Simulation summary

## V4Co5Bi5 in I-4, #82
r2SCAN results
electron effective mass: 1.36 m_0

## NpSi3 in P4/mmm, #123, +2.4% biaxial strain in (001), no Poisson relaxation
PBEsol+SOC results
magnetization M: 0.00 Bohr magnetons per atom

## SrIr2In9 in P6/mmm, #191, ε_biax = +1.2% in the (11-20) plane
PBEsol results
electronic DOS in a window of about ±0.4 eV centered on the Fermi energy: 0.316 states/eV per atom
strain energy per atom: 1.938 meV per atom
average in-plane normal stress (+ tensile, − compressive): 1.113 GPa

## InAl5As3Sb3 in P3m1, #156
r2SCAN results
B0: 61 GPa

## vacancy-ordered double perovskite cesium hexachlorostannate in Fm-3m, #225
WC results
remark: doubtful
hole effective mass (harmonic mean over directions): 1.415 m_0

## Rb2ZnGeSe4 in P4/nbm, #125
LDA results
calculated minimum direct energy gap: 1.395 eV

## Mn6Si in R-3m, #166
HSEsol results
remark: doubtful: the run may have ended in a false, metastable or unconverged electronic or spin state
V/N: 15.4 Å³/atom

## LaTiNbO6 in P-31c, #163
DD-PBE0 results
calculated Eg: 5.48 eV

## Hf3SSe5 in P31m, #157
vdW-DF2 results
electron effective mass: 0.61 m_0

## AuCu2GaTe4 in Pmm2, #25
HSE06 results
calculated Eg: 0.00 eV

## TaMnNi6 in P4/mmm
PBEsol results
V/N: 11.4 Å³/atom

## Na5AgAs2S8 in Pm, #6
HSE06 results
calculated minimum direct energy gap: 2.972 eV

## MgLi2SnS4 in P-42m, #111
PET-OMAD-S (machine-learned potential) results
G_Hill: 17.66 GPa
isotropic Young's modulus in the Voigt–Reuss–Hill (VRH) scheme: 46.16 GPa
c11: 56.90 GPa
c12: 37.49 GPa
c13: 30.08 GPa
c33: 51.39 GPa

## Rh2Pd3Pt3 in C222
PBEsol results
V/N: 14.4 Å³/atom

## Ge6SSe4Te in Cm, #8
r2SCAN results
remark: doubtful
electron effective mass: 0.22 m_0

## CaLa2Zn6 in P6/mmm, #191
LDA results
electronic DOS in a window of about ±0.2 eV centered on the Fermi energy: 0.843 states/eV per atom